Relaxed structures from a DFT study of interstitial Ga near the interface of amorphous Al2O3 on amorphous InGa3Zn2O8

They can include metastable forms and reference structures, such as a clean host or a free molecule. Learned potentials proposed many of the starting structures, and made any amorphous part.

A periodic cell (Al104Ga61In20O316Zn40, charge +3), relaxed in HSE06:
541
Lattice="11 11 0 -11 11 0 0 0 25.3497" pbc="T T T"
Ga -2.639 3.882 0.218
O -3.173 9.357 0.235
O 7.898 9.369 0.207
O 0.229 9.891 0.228
Ga -2.6 14.854 0.179
O 0.3 20.911 0.26
In 2.546 3.911 0.402
In 2.562 14.915 0.36
Zn 3.577 11.728 0.638
Zn -3.522 11.304 0.68
Zn 7.585 11.326 0.661
Zn -7.39 11.717 0.679
O -5.363 7.178 0.761
O 5.93 7.167 0.933
Ga -1.451 9.057 0.918
Ga -5.409 16.204 0.93
Ga -1.383 20.096 0.885
Ga 3.218 7.301 1.031
Ga 5.548 16.225 0.969
Ga 3.423 18.327 0.99
O -2.109 5.455 1.147
O 3.729 5.505 1.095
O 3.688 16.469 1.122
In -0.108 6.161 1.19
O 1.4 7.72 1.189
O -5.187 14.188 1.198
O 5.774 14.183 1.206
O -2.036 16.399 1.17
In -0.023 17.173 1.199
O 1.505 18.719 1.187
O -1.917 13.75 1.509
O -2 2.825 1.607
Zn 0.047 13.853 1.602
Zn -0.044 2.898 1.678
O 3.253 10.139 1.675
O 0.382 11.943 1.69
O -7.997 13.346 1.696
O 2.93 13.337 1.67
O 0.363 1.002 1.754
Zn 1.394 9.822 1.83
O -7.712 10.175 1.776
Zn -9.552 9.741 1.874
O -2.03 10.505 2.134
O 9.019 10.55 2.101
O 6.34 11.378 2.142
O -1.155 7.758 2.33
O -4.669 11.435 2.257
O -1.114 18.796 2.294
O 0.725 4.533 2.366
O 0.694 15.491 2.379
Ga 6.032 13.092 2.619
O -7.089 7.834 2.749
O 3.923 7.831 2.705
Ga -4.9 13.181 2.667
Zn -2.661 17.445 2.721
O -5.041 5.487 2.821
Zn -2.724 6.368 2.789
O -4.991 16.447 2.806
Ga 5.671 7.289 2.943
Ga -0.712 11.367 3.068
Ga 10.267 11.426 3.145
Zn -2.143 14.673 3.11
O -3.762 7.967 3.157
Zn -2.284 3.593 3.312
Ga -5.412 7.275 3.289
O 7.298 7.984 3.29
Ga 3.811 9.942 3.374
In -3.726 9.978 3.447
In 7.349 10.021 3.397
Ga -7.157 9.915 3.482
Ga -8.151 13.062 3.475
Ga 2.807 13.061 3.456
O 0.363 9.83 3.555
O 0.375 20.867 3.583
Ga -0.275 8.073 3.932
O 4.635 13.511 3.881
O -6.31 13.608 3.905
Ga -0.261 19.101 3.909
O 1.037 6.791 3.965
O 7.224 13.433 3.995
O -3.642 13.62 3.965
Zn 4.785 15.541 3.976
Zn -6.234 15.651 3.958
O 0.968 17.748 3.962
Ga 1.272 4.887 4.094
O 2.804 11.383 4.083
Ga 1.215 15.849 4.108
O 5.432 9.948 4.237
O -8.112 11.412 4.189
O -0.984 12.786 4.236
O -2.096 16.217 4.188
O -1.034 1.923 4.267
O -2.319 5.188 4.315
Zn 2.842 18.135 4.313
Zn 2.904 7.194 4.373
O -5.586 9.763 4.399
O 1.782 3.027 4.569
O 1.703 13.952 4.603
O 3.072 16.174 4.7
O 3.132 5.252 4.779
O 8.727 10.735 4.842
O -8.062 8.944 5.025
O 3.042 9.013 5.007
O -2.456 10.687 4.952
O -5.94 7.205 5.127
O 5.13 7.277 5.125
Zn 1.573 10.331 5.079
Zn -9.409 10.36 5.098
Ga -2.688 12.525 5.159
Ga 8.24 12.508 5.258
O -0.984 8.027 5.609
Ga 5.494 13.342 5.592
Ga -5.556 13.524 5.624
O -0.957 19.039 5.588
Ga 4.839 8.995 5.705
O 5.87 15.188 5.701
O -5.08 15.343 5.737
Zn -0.318 2.952 5.83
O 0.521 4.736 5.841
Zn -0.138 13.756 5.758
In -3.044 15.672 5.902
O 0.443 15.68 5.861
Ga -6.396 8.86 5.965
O -4.344 12.262 6.144
In -3.238 4.968 6.191
O 6.627 12.006 6.187
Zn 4.812 5.95 6.442
Zn 4.779 16.874 6.433
O -2.265 2.822 6.544
In 2.419 3.912 6.542
O -2.144 13.832 6.474
In 2.45 14.867 6.522
Zn -0.306 17.37 6.456
Zn -0.312 6.358 6.566
In 9.311 9.731 6.59
O 0.463 10.337 6.6
In -1.935 9.579 6.665
O 4.009 13.377 6.729
O 0.511 21.292 6.67
O -6.979 13.521 6.782
O 7.316 9.016 6.928
O -6.465 10.468 6.979
O -3.951 9.189 7.21
O 4.77 10.026 7.189
O -2.225 17.027 7.303
O 0.936 2.472 7.405
O -1.858 5.709 7.448
Ga -4.697 10.852 7.352
O 1.268 7.134 7.489
O 1.007 13.424 7.458
O 1.202 18.006 7.533
O -4.732 6.033 7.673
Ga 0.747 8.827 7.72
Ga 6.511 10.637 7.737
O 3.584 16.109 7.744
Ga -3.524 18.35 7.685
O 3.616 5.17 7.819
O -6.819 8.059 7.769
Zn 1.524 11.546 7.758
Zn -9.529 11.593 7.759
Ga 0.836 19.725 7.786
O 5.948 6.417 7.948
O 8.566 11.14 8.13
O -2.209 11.277 8.081
O -0.969 8.886 8.463
Ga -6.596 12.914 8.468
Ga 4.462 12.966 8.455
In -3.012 13.224 8.463
In 7.996 13.313 8.515
O -0.882 19.898 8.495
Ga -7.145 9.796 8.648
Zn 2.681 6.714 8.73
O -4.91 12.178 8.703
O 6.143 12.293 8.723
Zn 2.809 17.683 8.738
In -4.855 7.847 8.779
O -8.978 9.552 8.835
O 1.895 9.757 8.756
O -3.974 15.078 8.756
Ga 3.852 9.81 8.862
O -7.889 11.733 8.877
O 3.287 11.685 8.937
Ga -5.691 15.852 8.993
Ga 5.401 15.877 8.978
Ga 0.292 2.733 9.147
O -3.925 4.065 9.166
Zn -2.3 5.223 9.242
O 3.98 8.031 9.197
Ga 0.319 13.773 9.178
Zn -2.33 16.1 9.229
O -1.407 14.321 9.44
O -1.382 3.266 9.548
O -3.235 18.643 9.5
O 0.164 0.839 9.569
O -5.543 9.706 9.631
O 5.803 9.94 9.6
O 4.408 14.353 9.645
O 0.172 11.955 9.742
O -6.607 14.263 9.698
O 1.511 3.922 9.846
Ga 9.514 10.946 9.792
Ga -1.454 10.973 9.779
Ga -1.543 7.957 9.938
O 1.511 15.002 9.865
O -6.231 6.345 9.982
O -3.241 7.295 9.965
Ga -1.502 19.005 9.979
In 5.786 7.879 10.186
O -0.922 6.288 10.325
Zn -9.16 10.99 10.329
Zn 1.866 11.138 10.34
O -1.222 17.258 10.446
O 5.061 5.86 10.516
O -2.816 12.085 10.543
Zn -4.752 11.256 10.564
Zn 6.335 11.494 10.65
O 8.242 12.098 10.58
O 1.864 17.942 10.6
Ga 2.934 3.189 10.818
O 2.112 6.759 10.837
Ga 3.012 14.412 10.835
O -1.234 9.52 10.992
O -1.252 20.524 11.046
In 0.556 16.416 11.208
In 0.56 5.286 11.261
O -8.072 9.748 11.289
O 2.972 9.834 11.252
O -8.693 12.607 11.476
O 2.398 12.778 11.489
In -1.846 2.604 11.747
Ga 3.714 6.097 11.688
In -1.86 13.573 11.727
Zn -3.145 6.326 11.781
Ga 4.484 17.361 11.809
Ga 2.165 19.239 11.903
Ga 2.195 8.363 11.959
O 6.37 7.51 12.119
O -5.734 11.99 12.071
O 5.292 12.114 12.131
O -0.075 14.558 12.083
O 3.566 15.681 12.059
Zn -3.002 17.334 12.134
O -0.03 3.481 12.16
O 3.183 4.408 12.187
O -2.758 4.485 12.185
O -2.841 15.445 12.163
O -4.895 6.926 12.437
Zn -7.356 11.059 12.515
Zn 3.647 11.234 12.489
O -0.729 0.966 12.845
O -0.72 12.042 12.829
Ga 1.047 12.536 12.797
Ga 1.041 1.458 12.858
O 3.541 7.459 12.939
Ga -1.146 9.149 12.863
Ga -1.044 20.235 12.936
O -2.485 7.88 12.957
O 0.637 8.347 13.004
O 3.499 18.465 12.959
O 0.649 19.361 13.044
O -2.326 18.902 13.151
O 0.579 5.649 13.326
O 0.531 16.686 13.3
Ga -4.835 12.801 13.416
O -9.019 10.998 13.543
O 1.97 11.04 13.473
Ga 6.214 12.869 13.498
Ga -4.233 8.262 13.578
Ga 6.889 8.463 13.6
O -2.99 13.071 13.611
O 8.058 13.119 13.655
O -5.017 14.624 13.657
O 6.032 14.689 13.717
O -4.412 10.059 13.804
O 6.681 10.235 13.848
Zn -6.873 15.049 13.802
Zn 4.156 15.14 13.783
Al 0.181 4.048 13.948
Al -3.145 4.115 13.872
Al -3.19 15.024 13.857
Al 0.138 15.074 13.884
O 1.374 13.798 14.018
O 1.372 2.728 14.074
Al 0.708 7.067 14.297
Al 0.685 18.081 14.317
O -1.263 10.029 14.467
O 9.756 10.062 14.558
Ga -1.545 11.934 14.612
O -1.492 14.965 14.601
O -1.46 4.013 14.653
Ga 9.457 11.955 14.653
O -3.476 16.628 14.719
O -3.47 5.633 14.825
Al -7.237 7.508 14.821
Al 3.803 7.502 14.795
O 4.256 5.705 14.964
O 5.824 7.647 15.013
O 3.42 9.307 15.045
O 4.237 16.721 15.013
O -5.195 7.631 15.114
O -7.562 9.302 15.106
Al 2.053 10.482 15.126
O -5.467 12.354 15.143
O 2.147 6.811 15.221
Al -8.931 10.462 15.19
O 5.542 12.416 15.2
O 2.117 17.805 15.238
O -0.634 7.296 15.37
Al -4.499 10.843 15.352
Al 6.522 10.931 15.428
O -0.626 18.288 15.438
O 3.34 3.437 15.544
O 3.321 14.452 15.513
Al -5.097 5.82 15.646
Al -5.079 16.806 15.586
Al -2.218 17.521 15.74
Al 1.53 2.514 15.849
O 0.888 4.316 15.825
Al 2.58 5.144 15.849
Al -2.198 6.512 15.775
Al 1.517 13.523 15.803
O 0.839 15.31 15.814
Al 2.555 16.145 15.845
O -0.424 1.925 15.934
O -2.908 11.384 15.931
O -0.419 12.906 15.88
Al -0.997 9.007 15.982
O 0.744 9.657 16.02
O 8.112 11.429 15.995
O 2.348 11.966 16.02
Al -0.992 20.003 16.043
O -2.686 8.239 16.106
O -8.648 11.958 16.071
O -2.708 19.243 16.09
O 0.757 20.638 16.074
Al -6.156 13.701 16.189
Al 4.821 13.754 16.213
Al -1.165 3.567 16.427
Al -1.15 14.556 16.387
O -5.109 15.136 16.441
O 5.777 9.806 16.52
O 5.856 15.172 16.519
O -5.208 9.802 16.552
Al 6.629 8.225 16.735
Al 4.113 9.36 16.694
Al -4.342 8.229 16.77
Al -6.869 9.343 16.759
O -1.967 16.18 16.91
O -2.848 2.91 17.02
O -1.939 5.203 16.969
O -6.901 7.63 17.01
O 4.125 7.644 16.967
O -2.836 13.87 16.979
O -4.249 17.389 17.136
O -4.231 6.397 17.198
Al -3.622 4.469 17.397
Al -3.616 15.421 17.363
Al -2.943 12.213 17.5
O 2.668 5.322 17.592
O 2.985 10.207 17.618
Al 8.063 12.257 17.551
O 2.635 16.308 17.589
Al 1.235 9.635 17.748
O -8.018 10.202 17.655
O -6.59 12.967 17.686
O 4.386 12.982 17.691
O 1.637 13.585 17.743
O 1.654 2.596 17.775
Al 1.243 20.635 17.797
Al -8.213 12.036 17.927
Al 2.778 12.037 17.902
Al 2.967 6.989 18.139
O -0.705 9.135 18.073
Al 2.936 17.97 18.148
O -0.731 20.141 18.1
O -0.561 3.497 18.206
O 1.51 7.975 18.222
O -0.576 14.485 18.185
O 6.617 11.629 18.34
O 1.485 18.965 18.255
Al 1.312 4.356 18.364
O -4.367 11.63 18.352
Al 1.287 15.342 18.353
Al 0.038 1.827 18.539
O 6.926 8.54 18.462
O -4.047 8.551 18.496
O -1.52 11.825 18.472
O 9.467 11.852 18.534
Al 0.034 12.813 18.517
O 0.242 5.748 18.602
O -9.995 11.234 18.583
O 1.023 11.224 18.559
O 0.218 16.736 18.604
Al -1.44 16.071 18.947
Al -3.658 17.842 18.922
Al -1.422 5.088 18.959
Al -3.635 6.855 18.967
Al -0.128 7.454 18.953
Al -0.155 18.443 18.959
O -3.388 4.821 19.114
O -1.885 6.894 19.089
O -3.409 15.804 19.076
O -1.911 17.874 19.055
Al -5.768 12.564 19.228
Al 5.223 12.575 19.227
Al -1.432 10.257 19.328
Al -4.522 10.074 19.415
Al 6.476 10.074 19.38
Al 9.557 10.268 19.358
O -6.188 9.374 19.637
O 4.839 9.359 19.682
O -7.505 11.946 19.679
O 3.49 11.938 19.668
O 3.565 6.813 19.77
O 3.57 17.797 19.763
O 2.017 4.259 20.075
O -4.932 6.464 20.118
O 6.064 6.46 20.099
O -4.967 13.938 20.148
O 6.064 13.929 20.131
O 2.004 15.247 20.057
O 0.597 1.92 20.249
O -2.919 10.115 20.224
O 8.055 10.07 20.227
O 0.597 12.901 20.225
Al 1.118 11.15 20.454
Al -9.908 11.173 20.479
Al -4.762 15.722 20.534
Al 6.248 15.72 20.536
Al -5.998 7.853 20.622
O 2.239 9.739 20.607
O -8.806 9.752 20.588
O -5.185 11.48 20.636
O 5.81 11.482 20.632
O -1.109 4.714 20.677
O 0.3 7.512 20.671
Al 5.016 7.845 20.662
O -0.427 10.315 20.737
Al -7.129 10.475 20.678
Al 3.904 10.495 20.682
O -1.13 15.706 20.669
O 0.266 18.506 20.679
Al 3.046 5.524 20.833
Al 3.048 16.505 20.816
O -0.455 21.347 20.776
Al 1.421 3.051 21.249
Al 1.431 14.026 21.226
O 4.47 15.612 21.395
O 4.478 4.665 21.454
Al 0.139 5.844 21.527
Al 1.838 8.148 21.536
Al -4.344 12.837 21.482
Al 6.673 12.838 21.478
Al 0.149 16.822 21.518
Al 1.816 19.157 21.523
O -4.662 8.646 21.58
O 6.343 8.582 21.672
O 1.888 6.254 21.931
O 3.703 8.132 21.926
O -7.315 8.206 21.872
Al -3.289 9.599 21.881
Al 7.709 9.573 21.9
O 1.899 17.265 21.906
O -3.718 4.883 22.042
O -2.669 13.359 21.955
O 8.351 13.352 21.967
O -3.726 15.9 22.037
Al -2.027 4.232 22.148
Al -2.045 15.218 22.128
O 2.8 13.429 22.235
O -9.888 11.417 22.277
O 1.112 11.403 22.25
O -8.209 13.464 22.262
O 0.517 3.991 22.396
O 0.549 14.995 22.364
O -6.989 10.938 22.487
O 4.028 10.906 22.494
Al -0.272 10.176 22.552
Al 4.235 14.381 22.641
Al -0.267 21.192 22.59
O -1.806 9.063 22.695
Al -6.769 14.401 22.673
O -1.79 20.067 22.71
O -1.128 6.04 22.758
O 5.727 13.464 22.84
O -1.098 17.022 22.768
O -3.795 11.107 22.855
O 7.209 11.093 22.869
O -5.288 13.456 22.853
O 0.905 8.828 23.025
Al -8.417 11.835 23.044
Al 2.586 11.805 23.023
O 0.916 19.837 23.033
Al -2.467 12.368 23.437
Al 8.541 12.37 23.449
Al -4.353 5.759 23.451
O -5.913 6.41 23.46
Al -1.692 7.479 23.517
Al -6.714 7.922 23.474
Al 4.287 7.926 23.546
Al -5.525 10.802 23.515
Al 5.483 10.793 23.544
Al -4.316 16.776 23.464
Al -1.631 18.479 23.517
O 5.138 6.442 23.683
O -0.964 11.486 23.823
O -1.661 3.78 23.943
O 10.043 11.495 23.877
O -1.65 14.749 23.901
O -3.351 7.113 24.021
Al 0.111 14.965 24.027
O -3.29 18.111 24.02
Al 0.103 3.974 24.064
O -5.545 9.144 24.141
O 5.457 9.144 24.223
O -6.871 14.484 24.436
O 4.119 14.485 24.398
O 2.966 19.03 24.643
O 2.925 8.021 24.675
O 2.149 11.531 24.669
O -8.826 11.586 24.704
O -4.315 4.569 24.83
Al 1.077 8.398 24.765
O -3.402 12.921 24.849
Al -5.213 13.587 24.762
Al 5.777 13.609 24.756
O -4.264 15.561 24.817
Al 1.145 19.401 24.773
O -5.782 11.848 24.921
O 5.178 11.884 24.895
O 7.601 12.938 24.853
O 0.985 5.162 25.014
O -0.698 7.695 24.973
O 0.591 13.583 25.019
O 0.979 16.135 25.004
O -0.633 18.703 24.974
O 0.583 2.617 25.088
Al -4.365 8.174 25.052
Al 6.705 8.172 25.053
Al 0.429 11.744 25.147
Al 0.458 0.776 25.223
